4H-silicon carbide, Cl-C pair (Cl_C–C_Si), 4H polytype, charge +2, spin 1/2, on the hexagonal site of Si and the quasi-cubic site of C, about Cs symmetry, nucleus: C with 4 Si at 1.88 to 1.89 Å, 4.35 Å from the atom with the most spin, mean of 2 alike
functional: DD-PBE0 on HSE06 geometries
isotropic HFCC for ¹³C: 22.5 MHz
dipolar part of the ¹³C hyperfine interaction, (A∥ − A_iso)/2: 1.53 MHz
net unpaired spin inside the atomic Voronoi polyhedron: 0.017 electrons

cubic diamond (carbon), O-Al pair (O_C–Al_C), charge 0, spin 1/2, about Cs symmetry, nucleus: C with 4 C at 1.53 to 1.54 Å, 3.7 Å from the atom with the most spin, mean of 2 alike
functional: r2SCAN on HSE06 geometries
remark: in a test radical the isotropic part was over 25% off the all-electron value
isotropic HFCC for ¹³C: 12.7 MHz
dipolar part of the ¹³C hyperfine interaction, (A∥ − A_iso)/2: 1.58 MHz